Calculated properties

Formula	Symmetry	Functional	Formation energy [eV per atom]
Ir₃Al₅	No. 10	GGA-PBEsol	-0.52